β-Si3N4(0001) with 6.0 NH2 and 6.0 NH per nm², band of the bend of NH bonded to two Si (the higher in wavenumber of 2 such; one mode per cell) at the reacting site before the step N-H* + SiMe2(NMe2)2 → N-SiMe(NMe2)2* + CH4, 1.5 nm² cell / PBEsol (remark: not checked against measurements) / infrared intensity per cell for polarization perpendicular to the surface 8.3 km/mol
diamond cubic Si in Fd-3m, interstitial Ag / r²SCAN (remark: may be far off, from a poor partition) / QTAIM charge of the Ag atom with the defect in the +1 charge state -0.01 e
the gas-phase oxidative addition Rh(CH2CHCH2)(CO) + HI → RhH(CH2CHCH2)I(CO) / PW6B95-D3(BJ)//ωB97X-D3(BJ) (remark: the same calculation in ωB97M-V missed its lab check on transition metals' reaction enthalpies) / molar reaction enthalpy Δ$_r$H at T = 298 K -138.7 kJ mol⁻¹
amorphous SiO$_2$ surface with Si-CH$_3$ species at an areal density of 4.1 nm⁻², Si atom (in Cl3Si; bonded to 3 Cl, and to O of the surface) of reacted SiCl4 (split into Cl3Si (on O) and Cl (on Si)), coverage 0.69 per nm² / HSE06 ΔSCF on r²SCAN+rVV10 geometries (remark: its lab check passed, but had no case like this; one small patch, and a learned potential made the glass; other products may be lower) / Si 2p3/2 BE (vs. E$_{vac}$ of the adsorbate-free surface, one-point calibration to experiment) 108.72 eV / ΔBE(Si 2p3/2) vs. the substrate peak 0.62 eV
*SiClOCH(CH$_2$N(CH$_3$)$_2$)(CH$_3$) → *SiOCH(CH$_2$N(CH$_3$)$_2$)(CH$_3$) + *Cl on NiSi(111) (Ni/Si-term.) / RPBE//rev-vdW-DF2 (remark: not checked against measurements) / reaction energy E$_{rxn}$, non-interacting separate adsorbates -0.77 eV
bare Co(0001), reaction C6H6N* + H2O → aniline + OH* at a full inhibitor layer of aniline (bound by aniline → C6H6N* + ½ H2; 2.0 per nm²), 1.47 nm² cell, gas at 10 Pa / transition-state theory on optB88-vdW//r²SCAN+rVV10 (remark: r2SCAN+rVV10 missed its lab check on layers' densities and losses; an unconfirmed saddle; includes a rearrangement of the surface; the loss may only thin the layer; the reference surface isn't in its lowest form; the saddle covers only part of the step; the top comes before the co-reactant splits; with estimated vibrations) / log10 of the net turnover frequency in s⁻¹ at 150 °C, neglecting competing reactions 0.8 / log10 of the net turnover frequency in s⁻¹ at 250 °C, neglecting competing reactions 2.0 / log10 of the net turnover frequency in s⁻¹ at 350 °C, neglecting competing reactions 2.8 / log10 of the net turnover frequency in s⁻¹ at 450 °C, neglecting competing reactions 3.3
the gas-phase protolysis Ru(EtCp)2 + N2H4 → Ru(NH2NH)(EtCp) + EtCpH, EtCpH: 1-ethylcyclopentadiene / r²SCAN-D4//ωB97X-D3(BJ) (remark: the same calculation in ωB97M-V missed its lab check on activation energies; the saddle lies below the separated products; part of the path wasn't followed, so the barrier may be higher) / enthalpy of activation at 298 K (singlet pathway, from separated reactants) 157.9 kJ mol⁻¹
clean W(110), reaction [C2H5O]* + Hf(MeCp)2Me(OMe) → Me* + [C2H5O]Hf(MeCp)2(OMe) (Hf(MeCp)2Me(OMe) = methoxo(methyl)bis(methylcyclopentadienyl)hafnium) at a full inhibitor layer of ethanol (bound by EtOH → C2H5O* + ½ H2; 6.7 per nm²), 1.48 nm² cell, gas at 10 Pa / transition-state theory on optB88-vdW//r²SCAN+rVV10 (remark: not checked against measurements; a higher saddle may lie on the way; an inhibitor lifts off the surface, over an unknown barrier; from a constrained structure, not a true saddle; includes a rearrangement of the surface; the top may be a constrained point on the way into the layer; with estimated vibrations) / base-10 logarithm of the unimolecular rate constant from the adsorbed state in s⁻¹ at 250 °C -17.1
BaIr2B2 in I4/mmm, r2SCAN structure / HSE06 / ballistic-limit conductance per cross-sectional area, current crossing the (001) plane 0.169 ×10¹⁵ S/m² / ballistic-limit conductance per cross-sectional area, current crossing the (100) plane 0.240 ×10¹⁵ S/m² / ballistic-limit conductance per cross-sectional area, current crossing the (110) plane 0.266 ×10¹⁵ S/m² / ballistic-limit conductance per cross-sectional area, current crossing the (101) plane 0.237 ×10¹⁵ S/m² / ballistic-limit conductance per cross-sectional area, current crossing the (111) plane 0.262 ×10¹⁵ S/m²
MFM capacitor at 0 V (ferroelectric: tetragonal P4mm PbTiO$_3$ (001), both electrodes: Pt (001)), 17 cation planes thick, ending in PbO, fcc Pt strained to fit the film, abrupt single-domain model, with Ca in place of all the outermost cations at its top interface, polarized toward the top interface, planes counted from the interface that the polarization points away from / r²SCAN+rVV10 (remark: not checked against measurements) / DOS(E$_F$) of cation plane 7 1.8e-05 per eV per cation / DOS(E$_F$) of cation plane 8 1.6e-05 per eV per cation / DOS(E$_F$) of cation plane 9 1.4e-05 per eV per cation / DOS(E$_F$) of cation plane 10 4.4e-05 per eV per cation / DOS(E$_F$) of cation plane 11 0.00011 per eV per cation / DOS(E$_F$) of cation plane 12 0.0052 per eV per cation
W in place of one Si atom 4.5 Å below the Si-terminated hexagonal MoSi2(10-11) surface / rev-vdW-DF2 / signed vertical distance of W above the clean slab's top atoms -4.54 Å / displacement Δr of W from its nominal lattice site 0.07 Å / W–Mo nearest-neighbour distance 2.61 Å / W–Si nearest-neighbour distance 2.64 Å / Bader charge on W 0.26 e / maximum host-atom displacement Δr$_{max}$ 0.10 Å
the gas-phase dissociation butyrolactone → C4H5O2 (SMILES O=C1[CH]CCO1) + H, parent molecule: γ-butyrolactone / ωB97M-V//ωB97X-D3(BJ) (remark: not checked against measurements) / bond dissociation energy (BDE) at 0 K 4.01 eV
the reaction cyclo[CCCHCHCH]* → CHCHCHCC* on Mo(111) / optB88-vdW//rev-vdW-DF2 (remark: the same calculation in rev-vdW-DF2 missed its lab check) / activation energy (E$_a$) relative to the adsorbed reactant state 0.94 eV
P42/nmc tetragonal HfO$_2$ containing 6.25% gadolinium and 6.25% niobium on the metal sites, stress-free, one quasi-random Hf28Gd2Nb2O64 cell / HSE06 (remark: not checked against measurements; the tetragonal cell is distorted, and is tetragonal only on average) / shortest lattice parameter of the pseudocubic cell 5.085 Å / length of the middle pseudocubic axis 5.100 Å / long-axis lattice parameter of the pseudocubic cell 5.204 Å
O-site F in amorphous In-Ga mixed oxide ([In]:[Ga] = 1:5), at an O site originally bonded to Ga at 1.83 Å, Ga at 1.95 Å, Ga at 1.95 Å, Fermi level at the conduction band minimum, against ½F2 and ½O2 / HISS (remark: a learned potential made the glass; not checked against measurements; one site in one model) / energy of formation for charge state +1 -0.23 eV / energy of formation for charge state -1 0.75 eV
ZrTi$_2$H$_4$ in Fd$\bar{3}$m, no. 227, r2SCAN structure / r²SCAN+SOC + Boltzmann transport with a constant mean free path (remark: the same calculation in r2SCAN missed its lab check; its Fermi surface is small, so slight doping could change this greatly) / 1/(e·abs(mean R$_H$)) at 295 K 0.0649 ×10²² cm⁻³ / Hall mobility at 295 K divided by the mean free path in nm 3.70 cm² V⁻¹ s⁻¹
amorphous InGaZnO_x (In/Ga/Zn molar ratio 1/3/2), Zn atom (bonded to 4 O at 1.96 to 2.04 Å), defect-free, quenched sample 7 / HSE06 on r²SCAN geometries (remark: such values missed their lab check; a learned potential made the glass) / electric quadrupole interaction constant C_Q(⁶⁷Zn) 31.2 MHz
amorphous InGaZnO_x (In/Ga/Zn molar ratio 4/2/3), In atom (bonded to 5 O; to 6 O without the defect; 2.04 Å from the defect) at an O vacancy (charge +2; the missing O was bonded to 2 In, 1 Ga and 1 Zn; nearest metals In at 2.0 Å, Zn at 2.3 Å, Ga at 2.3 Å, In at 2.7 Å and In at 3.4 Å) / r²SCAN (remark: such values missed their lab check, which had only other elements; a learned potential made the glass; the structure isn't a minimum in HSE06) / ¹¹⁵In nuclear quadrupole coupling constant (C_Q) 276 MHz / quadrupole asymmetry parameter η 0.15
surface step CCH$_2$CH$_2$CH(O)CHC* + O* → CCH$_2$CHCH(O)CHC* + OH* on the (0001) face of ruthenium / harmonic transition-state theory on optB88-vdW//rev-vdW-DF2 (remark: the same calculation in rev-vdW-DF2 missed its lab check on barriers) / log10 of the forward reaction rate per site in s⁻¹ at unit coverages and 200 °C -9.2 / log10 of the forward reaction rate per site in s⁻¹ at unit coverages and 300 °C -5.2 / log10 of the forward reaction rate per site in s⁻¹ at unit coverages and 400 °C -2.4 / base-10 logarithm of the per-site reverse rate constant in s⁻¹ at 300 °C and unit coverages 3.7
InGaZnO$_4$ in a low-density amorphous state at 5.24 g/cm³, Zn atom (bonded to 4 O at 1.89 to 2.05 Å) (the higher in coupling of 2 such), defect-free, quenched sample 1 / HSE06 on r²SCAN geometries (remark: such values missed their lab check; a learned potential made the glass) / electric quadrupole interaction constant C_Q(⁶⁷Zn) 23.4 MHz
2H-molybdenum diselenide, substitutional O impurity at the Se site, with the pure elements as reservoirs / r²SCAN+rVV10 with HSE06 band edges (remark: not checked against measurements) / defect formation energy with E$_F$ halfway between the VBM and CBM -1.39 eV / energetically most favorable charge state, Fermi level halfway between VBM and CBM 0.00 e
gas-phase reaction e + InCl$_2$(OH) → InCl(OH) + Cl⁺ + 2e / PBE0-D3(BJ)//ωB97X-D3(BJ) (remark: not checked against measurements) / thermochemical threshold E$_{th}$(0 K) 16.61 eV
lone titanium adatom on suspended monolayer 1H-WS$_2$ with a tungsten monovacancy, where it lands, in a periodic sheet of 80 atoms / HSE06+rVV10 on r²SCAN+rVV10 geometries (remark: the spin state depends on the k-mesh) / highest occupied level relative to vacuum on the atom side -6.07 eV / LUMO energy relative to the vacuum level on the atom's side -5.54 eV
gaseous BH2(OMe2), name: (dimethyl ether)dihydridoboron / ωB97M-V//ωB97X-D3(BJ) (remark: not checked against measurements) / adiabatic ionization energy 4.89 eV